Simulation summary

Compound	Symmetry	Case	Theory	Remark	Result	lab value
Ag2BaFeV2O8	P-3m1, #164	-	MACE-MPA-0 (machine-learned potential)	-	average volume per atom 14.6 Å³ per atom	-
Zr5Ge3O	P63/mcm, #193	neutral zirconium vacancy (17-fold site), 36-atom simulation cell, with respect to the elemental phases	LDA	doubtful: it includes the strain energy of another functional's geometry	defect formation enthalpy ΔHf 2.89 eV	-
YSc3C2S2	P3m1, #156	neutral carbon vacancy (next to 3 Sc and 3 Y), simulation box of 32 atoms	HSE06	-	calculated maximum gap around the Fermi energy 0.502 eV; calculated occupied-unoccupied gap 0.000 eV	-
MnIr3Al2	P-3m1, #164	(10-10) face, 14.7 Å slab	HSE06	-	mean density of states in a window of roughly ±0.2 eV centred on EF 0.212 states/eV per atom; electron spin polarization in an energy window around EF 24.92 %; highest spin magnetic moment among all atomic sites 4.067 μ_B	-
ordered InAs0.2Sb0.8	Cm, #8	(0 1 0) face, 9.1 Å slab	LDA	-	electron affinity (EA) 3.95 eV	-
orthorhombic HgO	-	cobalt on the mercury site, 1 out of 16	r2SCAN+rVV10	-	substitution energy E_sub -0.57 eV	-
WVS3Te	P3m1, #156	-	rVV10	-	unit-cell edge length a 3.310 Å; cell length c 25.40 Å	-
Na3VBr6	C2, #5	-	r2SCAN	-	smallest interatomic separation 2.565 Å	-
Li4CaSb2	R-3m, #166	(11-20) face, 9.3 Å slab	PBEsol+D3(BJ)	-	electron affinity (EA) 2.95 eV	-
RuCu5	C2/m, #12	(1 0 0) face, 3.8 Å slab	HSE06	-	calculated band gap 0.00 eV	-
CaMnCl4	-	nanosheet	LDA	-	highest spin magnetic moment among all atomic sites 4.798 μ_B	-
keatite (SiO2)	P43212	-	r2SCAN+SOC	-	calculated maximum gap around the Fermi energy 6.354 eV; calculated occupied-unoccupied gap 6.354 eV	SiO2 (amorphous, fused silica): band gap 8.9 eV
Nb4Mo3Ru2	P-3m1, #164	-	PBEsol	-	ΔEf -0.15 eV per atom	-
CaMg5Se6	P31m, #157	-	PET-MAD-S 1.6 (machine-learned potential)	-	incompressibility 45 GPa	-
RbCoF3	P4/mmm, #123	-	r2SCAN	-	highest spin magnetic moment among all atomic sites 2.734 μ_B	RbCoF3 (phase not stated): ordered moment 3 μB (for Co, 4.2 K)
Pb2CdSnSe4	R3m, #160	-	PET-OMAD-S (machine-learned potential)	-	shear modulus (VRH average) 20.51 GPa; Hill Young's modulus EH 54.63 GPa; C11 78.73 GPa; C12 40.18 GPa; C13 44.13 GPa; C33 71.89 GPa	-
HfCoIn5	P4/mmm, #123	-	r2SCAN	-	unit-cell edge length a 4.466 Å; cell length c 7.262 Å	-
Zr2TiN	P63/mmc, #194	(11-20) face, 6.3 Å slab	HSE06	doubtful: it includes the strain energy of another functional's geometry	surface energy γ 2.11 J m-2	-
Ga5N3Se3	Pmm2	-	HSE06	-	calculated band gap 0.00 eV	-
InGa3Al2N4P2	C2, #5	-	PBEsol	doubtful: it relaxed to a cell whose proportions differ from the given one's by over 8%	average volume per atom 14.5 Å³ per atom	-
La5In3	I4/mcm, #140	(1 0 1) face, 11.0 Å slab	vdW-DF-C09	doubtful: it includes the strain energy of another functional's geometry	surface energy γ 1.07 J m-2	-
MnS2	P63mc, #186	-	LDA	doubtful: it includes the strain energy of another functional's geometry	ΔEf -0.60 eV per atom	MnS2 (Pa-3): formation enthalpy -223.9 kJ/mol (298 K)
InSnBr3	R-3, #148	(10-10) face, 8.9 Å slab	r2SCAN	-	electron affinity (EA) 3.03 eV	-
Al2PAs	R3m	-	r2SCAN	-	unit-cell edge length a 3.941 Å; cell length c 77.24 Å	-
Ni5InTe	P4/mmm, #123	neutral nickel vacancy (12-fold site), 28-atom simulation cell, with respect to the elemental phases	PET-OMat-S (machine-learned potential)	-	defect formation enthalpy ΔHf 0.69 eV	-
PdSe6I2	P-1	sheet, 2 layers	HSE06+D3	-	electron affinity (EA) 4.33 eV	-
TiAg5	P4/mmm	-	r2SCAN	-	mean density of states in a window of roughly ±0.4 eV centred on EF 0.625 states/eV per atom; shear modulus (VRH average) 30.09 GPa; Hill Young's modulus EH 82.67 GPa; C11 151.4 GPa; C12 77.09 GPa; C13 97.76 GPa	-
LiLa2RuO6	P21/c	neutral O interstitial, 40-atom cell	vdW-DF2	not the ground state	M_tot per cell 12 μ_B; highest spin magnetic moment among all atomic sites 1.903 μ_B	-
Sc2PdSi2	-	(100) film, about 13 Å thick (on the ordered crystal's own axes), with Lu for the outermost Sc	HISS	-	vacuum work function 3.43 eV	-
LiNbO3-type ZnGeO3	R3c, #161	arsenic on the zinc site, 1 out of 8	PBEsol	-	substitution energy E_sub 3.24 eV	-
MnSb2S4	P-1, #2	nitrogen on the sulfur site (site 2 of 4), 1 out of 16	HSE06	not the ground state; doubtful: the cells may differ in a second way, such as a distortion that only some of them made, so their differences needn't come from the stated change	calculated maximum gap around the Fermi energy 0.692 eV; calculated occupied-unoccupied gap 0.208 eV	undoped MnSb2S4 (phase not stated): band gap 1.0 eV (600 to 750 K, thermal gap, electrical conductivity)
NiS6F2	C2/m, #12	chlorine on the fluorine site, 1 out of 8	B3LYP	-	calculated maximum gap around the Fermi energy 2.903 eV; calculated occupied-unoccupied gap 2.903 eV	-